Computed values

compound & symmetry & system & method & percentage of n-type resistivity due to acoustic-phonon scattering, rounded to the nearest 5% [%] & HSE06 electron DOS effective mass [mₑ] \\
\hline
ordered Mg0.5Hg0.25Zn0.25S & I-42m, #121 & carriers: electrons & PBEsol, with HSE06's band energies & 5 & 0.23 \\